{"formula": "half-Heusler SnCuMg(100) slab", "xc": "DFT-r2SCAN", "surface energy γ [J/m^2]": 1.1}
{"formula": "Si, doped with 10^18.15 cm⁻³ B, grown at 1000 °C", "xc": "VASP (PBEsol)", "remark": "an upper limit", "log₁₀(compensating charge density/cm⁻³)": 12}
{"formula": "ordered K0.5Na0.5BaVO4", "sg": "No. 164", "xc": "DFT-r2SCAN", "cell volume per atom [Å^3/atom]": 16}
{"formula": "sodium-doped SnSe with a dopant concentration of 10^19.4 cm⁻³, grown at 700 °C and anion share 1", "xc": "VASP (PBEsol with hybrid band edges)", "log₁₀ of the valence-band hole concentration in cm⁻³": 19.82, "log₁₀(compensating charge density/cm⁻³)": 16.02, "solid solubility as log10(atoms/cm³)": 20.44, "supersaturation in energy terms [eV]": -0.371}
{"formula": "RbLuO2", "sg": "R-3m", "xc": "DFT-HSE06", "theoretical band gap [eV]": 5.0}
{"formula": "BiBaO2I", "sg": "No. 63", "xc": "DFT-r2SCAN", "volumetric mass density [g/cc]": 6.56, "E_hull (compound itself excluded from the hull) [meV atom⁻¹]": -75, "E_coh [eV per atom]": 4.27}
{"formula": "ordered CeNBr0.5Cl0.5", "sg": "No. 99", "xc": "DFT-r2SCAN", "total magnetic moment per atom [Bohr magnetons per atom]": 0.0}
{"formula": "AlN: AlN with 2 Ge added, and 2 Al and 1 N removed, in charge state +1, structure 6f22fb", "xc": "Our DFT code (PBEsol)", "E − E_initial [eV]": -1.16}
{"formula": "EuScS2", "sg": "R-3m", "xc": "DFT-r2SCAN", "ΔHf [eV per atom]": -2.3}
{"formula": "55 nm P-doped Si layer (1×10²¹ cm⁻³) on a substrate doped with B (5×10¹⁸ cm⁻³) after annealing at 1250 °C for 0.001 s with the interstitial concentration scaled by a factor of 1.5", "xc": "r²SCAN solubility by mass action in a pair-diffusion simulation", "electrically active impurity concentration at the surface [10¹⁹ cm⁻³]": 33.8}
{"formula": "Ti-Nb-Cu compound TiNb3Cu2", "sg": "No. 99", "xc": "DFT-r2SCAN", "total magnetic moment per atom [Bohr magnetons per atom]": 0.0}
{"formula": "LaMgPbSb", "sg": "P4/nmm", "xc": "DFT-r2SCAN", "cell volume per atom [Å^3/atom]": 29}